Calculated properties

With LDA, we obtain for orthorhombic Ti2ZrTaGe4Si4 (C222) (remark: doubtful: it includes the strain energy of another functional's geometry) an enthalpy of mixing ΔH_mix from the F222 end members TiTaGe2Si2 and TiZrGe2Si2 of -5.461 meV per atom.